crystal	space group	system	theory	remark	energy of substitution [eV]
ZnIr3W2	P4/mmm, No. 123	Li atom occupying a Zn lattice site, substituted fraction x = 1/4	HSE06	-	0.48
Zn4Cd4Se7Te	P3m1, No. 156	Ag atom occupying a Cd lattice site (site 3 of 4), substituted fraction x = 1/12	r2SCAN	-	0.99
Sn2Zn3Au2	P63/mmc, No. 194	Cd atom occupying an Au lattice site (11-fold site), substituted fraction x = 1/12	PET-OMAD-S (machine-learned potential)	-	1.13
HfTi2GeO8	Pmm2	Bi substituting for Ge, 1 in 4	r²SCAN+D3(BJ)	doubtful: it includes the strain energy of another functional's geometry	3.27
TiCs2P2	Ibam, No. 72	Nb atom occupying a Ti lattice site, substituted fraction x = 1/6	PBEsol	-	0.92
Nb5Si3	Fmmm, No. 69	Pt atom occupying a Nb lattice site (11-fold site), substituted fraction x = 1/20	PET-OMat-S (machine-learned potential)	-	0.97
LiNbO3-type SnZnO3	-	Au atom occupying a Sn lattice site, substituted fraction x = 1/8	PBEsol	-	6.34
GeS2	I-42d, No. 122	Au atom occupying a Ge lattice site, substituted fraction x = 1/10	HSE06	doubtful: it includes the strain energy of another functional's geometry	3.81
IrIn6	P4/mmm	Ag substituting for Ir, 1 in 4	MACE-MPA-0 (machine-learned potential)	-	0.54
Y6AsN2S2	C2/m, No. 12	Sc atom occupying an Y lattice site (site 1 of 2), substituted fraction x = 1/24	PET-OMAD-S (machine-learned potential)	-	0.23
AlN	Fm-3m, No. 225	Ag atom occupying an Al lattice site, substituted fraction x = 1/27	r2SCAN	-	8.46
La3Ag4Sn2Ge2	C2/m	Al substituting for Sn, 1 in 6	HSE06	-	0.68
Ni7Cr	Fm-3m, No. 225	Ag atom occupying a Ni lattice site (next to 12 Ni), substituted fraction x = 1/28	r2SCAN	-	1.11
δ-MoN	P63mc, No. 186	Li atom occupying a Mo lattice site (site 1 of 2), substituted fraction x = 1/16	LDA	doubtful: it includes the strain energy of another functional's geometry	-0.36
Cd3PbSe2Te2	Cm, No. 8	Sb atom occupying a Se lattice site (4-fold site), substituted fraction x = 1/8	HSE06	doubtful: it includes the strain energy of another functional's geometry	1.91
Ba3SiO5	I4/mcm, No. 140	Re atom occupying a Si lattice site, substituted fraction x = 1/4	PBEsol	-	6.67